First-principles data

DFT-r2SCAN gives AuO (space group P21/c) a ρ of 11.96 g/cm3, an average nearest-neighbor distance of 2.018 angstrom, a unit cell dimension a of 5.907 angstrom, a b-axis length of 3.775 angstrom, a unit cell dimension c of 5.655 angstrom and a conventional unit cell angle β of 110.4 deg.